Q: What does B3PW91 give for a neutral aluminum vacancy (V_Al) (site 2 of 2) in Al2GaIn4As7 (No. 160) (42-atom supercell) (remark: doubtful)?
A: The net magnetic moment of the simulation cell (spin only) is 0.500 μ_B and the max. atomic spin moment ms is 0.089 μ_B.